Computed values

Formula	Space group	Case	Theory	Remark	Result
Si(100)-(2×1), with one Cl on each dimer atom	-	F atom (in F2Si; bonded to Si; one of 2 alike) of reacted SiF2 (turned into ClF2Si (with Cl from the slab, on Si)), coverage 0.85 per nm²	r2SCAN ΔSCF on r2SCAN+rVV10 geometries	its lab check passed, but had no case like this; other products may be lower	BE(F 1s) relative to E_vac of the surface prior to adsorption (single-line experimental calibration) 691.73 eV
a-SiO2 terminated by OH at an areal density of 4.1 nm⁻²	-	band of the Hf-O stretch of OH bonded to Hf (mixed with the motion of the slab's own bonds; the lower in wavenumber of 2 such; one mode per cell) at the reacting site after the step O-H* + O-Hf(OH)3* → (O)2Hf(OH)2* + H2O (earlier: HfCl4 binds at O-H and loses Cl as HCl, then H2O replaces the grafted group's Cl with OH, releasing HCl (three times)), simulation cell of 1.5 nm²	PBEsol	not checked against measurements; one small patch, and a learned potential made the glass; the product may have lower forms; less sure, as it couples to atoms that were held; rough, from few k-points	in-plane IR intensity per cell (x + y) 77 km/mol
CoSi2	Fm-3m, No. 225	chemical (antisite) disorder, LRO parameter S = 0.89 (S = 1 ordered, S = 0 random), ferromagnetic starting moments, static lattice, direction-averaged	LDA + Kubo-Greenwood on PBEsol geometries	not checked against measurements	single-spin-channel residual resistivity ρ_0 (spin parallel to the initial magnetisation) 180 uOhm cm; spin-resolved residual resistivity for spin opposite to the starting magnetization 190 uOhm cm
gas-phase proton-transfer reaction TaI5 + H2O2 → Ta(OOH)I4 + HI	-	-	ωB97X-D3(BJ)	-	ΔS of reaction at 1 bar and 298 K -12.0 J/(mol K); ΔZPVE from reactants to products -9.0 kJ/mol
aqueous [Ti(C6H6O7)(OH)(H2O)2]⁺	-	distorted octahedral, singlet, ligand bound by 1 alcohol O and 2 carboxyl O, protonated at carboxyl O ×2; ligand, in any protonation state: citrate	ωB97M-V/SMD//B3LYP-D4 with no outer waters	-	highest occupied MO energy -10.434 eV; LUMO eigenvalue (state may have diffuse character) -0.360 eV; ΔG_solv (implicit solvent) -407.3 kJ/mol; dipole moment about the center of mass 21.07 D
interstitial O near the orthorhombic Hf0.5Zr0.5O2(100)/amorphous SiO2 interface	-	3.0 Å into the orthorhombic Hf0.5Zr0.5O2 from interface 2, bonded to 1 Hf + 2 Zr at charge +1, bonded to 1 Hf + 2 Zr at charge -2, Fermi level at the VBM of orthorhombic Hf0.5Zr0.5O2, against O2 molecules	HSE06	one site in one model; the defect moves or rebonds away from this site; not checked against measurements	ΔE_f, charge state 0 1.29 eV
N_O defect near the interface between amorphous Al2O3 and the amorphous InGa3Zn2O8 beneath it	-	d_int = 0.2 Å (in a-InGa3Zn2O8, from interface #1)	TASK	one site in one model; shallow levels aren't counted; a nearby site is lower; a lower state of another sort isn't counted; includes a wider rearrangement of the stack	thermodynamically stable charge state with E_F at the valence band maximum of amorphous InGa3Zn2O8 4 e; defect charge state with the Fermi level at the conduction band edge of amorphous InGa3Zn2O8 -1 e
Cl loss from adsorbed AlCl3 to give AlCl2* and Cl* on the Al/Ni termination of NiAl(110) after preadsorption of 3.2 PF3/nm²	-	A = 0.94 nm²	harmonic transition-state theory on rev-vdW-DF2	this method missed its lab check on clean surfaces' barriers; may be too fast, as any rise to the separated fragments isn't counted	log10 k_f(200 °C) in s⁻¹ 10.1; log10 k_f(300 °C) in s⁻¹ 10.6; log10 k_f(400 °C) in s⁻¹ 11.0; log10 of the reactive sticking coefficient at 300 °C, neglecting site blocking by the layer 0.0
amorphous In-Ga-Zn oxide (In:Ga:Zn = 10:1:1)	-	In atom (bonded to 5 O; 3.22 Å from the defect) at an O vacancy (charge 0; the missing O was bonded to 2 In and 1 Ga; nearest metals Ga at 1.5 Å, In at 1.6 Å, In at 2.3 Å, In at 3.2 Å and In at 3.5 Å)	r²SCAN	such values missed their lab check, which had only other elements; a learned potential made the glass	QCC C_Q for In-115 -284 MHz; asymmetry parameter η of the electric field gradient tensor 0.24
Ru(0001) covered by a quarter monolayer of hcp-hollow O in a (2×2) structure	-	band of the skeletal bend at N bonded to two C, Ru and Ti (mixed with the Ti-N stretch of N bonded to two C, Ru and Ti; the higher in wavenumber of 2 such; one mode per cell) at the reacting site after the step Ti(NMe2)4 → Ti(NMe2)3* + NMe2*, simulation cell of 1.0 nm²	rev-vdW-DF2	such values missed their lab check in r2SCAN+rVV10; the product may have lower forms	ν̃_harm 493 cm-1
the reaction C2H5* → CH3* + CH2* on Al/Ru-terminated RuAl(110)	-	-	harmonic transition-state theory on RPBE//rev-vdW-DF2	-	log10 k_f(200 °C) in s⁻¹ 2.2; log10 k_f(300 °C) in s⁻¹ 4.2; log10 k_f(400 °C) in s⁻¹ 5.6; log10 of the site-normalized backward rate constant in s⁻¹ at unit coverages, 300 °C 4.4
SiC	F-43m, No. 216	Si-site O at the (111) ISF, charge q = 0, vs. the same site in the bulk crystal	r2SCAN (VASP)	not checked against measurements	site energy ΔE in a hexagonal (h) stacking environment, 0.3 Å from the centre of the planar defect towards the cation-terminated face -0.026 eV; relative energy of the site in a hexagonally stacked layer 2.2 Å from the fault centre towards the anion-terminated face 0.009 eV; site energy at 2.8 Å from the fault center toward the cation face (cubic stacking) 0.044 eV; segregation energy E_seg (negative if favorable) in locally cubic stacking, 4.7 Å from the fault center on the anion-face side 0.019 eV; segregation energy E_seg (negative if favorable) in locally cubic stacking, 12.3 Å from the fault center on the anion-face side -0.001 eV
Ni3Si	Pm-3m, No. 221	L1_2 phase, under uniaxial tensile stress along [100]	r²SCAN	run without spin, though a magnetic state lies lower at the highest stress; past the first instability in r2SCAN	lowest normal-mode frequency of a small supercell at tensile strain ε = 5% (centre-of-mass translations omitted, negative for an unstable mode) -0.43 THz; lowest normal-mode frequency of a small supercell at tensile strain ε = 7.5% (centre-of-mass translations omitted, negative for an unstable mode) -1.50 THz; lowest normal-mode frequency of a small supercell at tensile strain ε = 10% (centre-of-mass translations omitted, negative for an unstable mode) -2.10 THz; lowest normal-mode frequency of a small supercell at tensile strain ε = 15% (centre-of-mass translations omitted, negative for an unstable mode) -3.57 THz; lowest normal-mode frequency of a small supercell at tensile strain ε = 25% (centre-of-mass translations omitted, negative for an unstable mode) -5.50 THz
CH3OH adsorbed on the Mo(110) surface precovered with 8.0 × 10^14 O atoms/cm²	-	A = 1.12 nm²	rev-vdW-DF2	this method missed its lab check on clean surfaces	adsorption energy, with more negative values meaning stronger binding -0.91 eV; change in E_ads with respect to the pristine surface (positive = less strongly bound) -0.07 eV
wurtzite ZnO with Y on 12.5% of the cation sites and compensating vacancies on 6.25% of the cation sites	-	stress-free, one quasi-random Zn39Y6O48 cell, uniform polarization reversal through the layered hexagonal structure	LDA	the same calculation in r2SCAN+rVV10 missed its lab check; includes an atom's hop to another site; real films switch at far lower fields	intrinsic coercive field from max. dE/dP along the path, forward switching 16.8 MV/cm; intrinsic coercive field for backward switching, from the steepest slope of the energy path 13.3 MV/cm
amorphous oxide with a metal composition of In:Ga:Zn = 1:1:2	-	In atom (bonded to 5 O at 2.06 to 2.41 Å), non-defective cell, melt-quench realization 8	r²SCAN	such values missed their lab check, which had only other elements; a learned potential made the glass	QCC C_Q for In-115 -217 MHz; asymmetry parameter η of the electric field gradient tensor 0.62
Pt on S's site in free-standing monolayer 1T-SnS2	-	-	dielectric-dependent range-separated hybrid r2SCAN	a further charge may be stable; a charge is only barely stable	stable charge state at midgap Fermi level 0.00 e; maximum stable defect charge q_max 2 e; q_min (stable charge states) -1 e
hydroxylated monoclinic ZrO2(-111), with 4.5 bridging OH per nm²	-	N atom (in C10H31N5Ta; bonded to 2 C and Ta; one of 4 alike) of reacted Ta(NMe2)5 (turned into C10H31N5Ta (with H from the slab, on O)), coverage 0.75 per nm²	r2SCAN+rVV10	other products may be lower	N-C bond distance 1.45 Å; N-Ta bond distance 2.00 Å; vertical offset Δz from the highest non-H atom of the pre-adsorption surface 2.8 Å
Hf0.5Zr0.5O2 (polar orthorhombic Pca2₁) doped with Cr on 12.5% of the cation sublattice and charge-balanced by vacancies on 3.12% of O sites	-	mechanically free, single SQS configuration Hf14Zr14Cr4O62, uniform polarization flip, spacer layers turn polar and polar layers turn into spacers	r2SCAN+rVV10	-	mean anion displacement relative to the cations 0.420 Å; effective charge of an anion over its travel -1.94 e
AlN(10-10), with one NH2 on each top Al and one H on each top N	-	band of the twist of NH2 bonded to Al and Hf (mixed with the wag of NH2 bonded to Al and Hf; one mode per cell) at the reacting site before the step N-H* + N-Hf(NH2)3* → (N)2Hf(NH2)2* + NH3 (earlier: HfCl4 binds at N-H and loses Cl as HCl, then NH3 replaces the grafted group's Cl with NH2, releasing HCl (three times)), 0.9 nm² cell	PBEsol	another conformer than in r2SCAN+rVV10	ν̃_harm 784 cm-1
Ti	P63/mmc, No. 194	Pd(i) migration	PBEsol on r2SCAN geometries	not checked against measurements; a lower path may be missing; activation energies built on it missed their lab check	E_m in the (001) plane 0.40 eV; upper-bound activation energy for migration in three dimensions 0.40 eV
C	Fd-3m	interstitial Ni, neutral	HSE06 (partly with r2SCAN force constants) + T-matrix	not checked against measurements; from a small supercell, whose images affect the defect strongly; rough, as an atom is too loosely held to be harmonic	lowest resonant phonon-scattering frequency, sharp or broad, from the scattering phase shifts 1.7 THz
a shorted capacitor of wurtzite Al0.67Sc0.33N (0001) on Pt(111) and under Nb-ended NbN(111)	-	8 cation planes thick, ordered alloy with zigzag chains of the rarer cation, fcc Pt and rock-salt NbN strained to fit the film, abrupt single-domain model, polarized toward the top interface	PBEsol on r2SCAN+rVV10 geometries	the same calculation in HSE06 missed its lab check; the top electrode is strained by up to 5.0%; a band edge is near the Fermi level in r2SCAN+rVV10, so carriers may spill into the film	electron Schottky barrier height with polarization pointing away from the interface 1.30 eV; conduction-band offset from the electrode Fermi level (P toward the interface) 0.06 eV; p-type SBH (polarization away from the interface) 1.11 eV; hole SBH at the interface on the head side of the polarization vector 2.36 eV
P21/c monoclinic phase of Hf0.5Zr0.5O2 with Al dopants on 9.38% of cation sites and V co-dopants on 9.38%	-	fully relaxed, single Hf13Zr13Al3V3O64 SQS	HSE06 on r2SCAN+rVV10 geometries	not checked against measurements	computed band gap (counting any defect levels) 3.48 eV